Calculated properties

When a shorted ferroelectric capacitor with P4mm PbTiO3(001) meeting the terminal Co plane of CoAl(001) at both interfaces (17 cation planes thick, ending in TiO2, CsCl-type CoAl strained to fit the film, abrupt single-domain model, at the interface that the polarization points away from) is calculated with r2SCAN+rVV10 (remark: not checked against measurements), the areal density of contacts from the film's O to the electrode's Co is 13.3 per nm², the shortest length of contacts from the film's O to the electrode's Co is 1.85 Å, the mean length of contacts from the film's O to the electrode's Co is 1.85 Å, the areal density of contacts from the film's Ti to the electrode's Co is 26.6 per nm², the shortest length of contacts from the film's Ti to the electrode's Co is 2.88 Å and the mean length of contacts from the film's Ti to the electrode's Co is 2.88 Å.